Simulation summary

crystal & symmetry & theory & sizes of the largest moments within atomic spheres (Cu) [μB] \\
\hline
Tl$_2$CuI$_2$Cl$_2$ & #139 & HSE & 0.56 \\